1. AlGaPAs in Pmc21, at 2 GPa: HSE06@PBE (remark: doubtful: the k-points may have missed a band edge, or a crossing of bands) calculated VBM–CBM gap 1.82 eV
2. AsClCu2 in P4mm, #99: LDA N(E) within ~0.2 eV of EF 0.329 states/eV per atom, average Fermi velocity 4.835 10⁵ m/s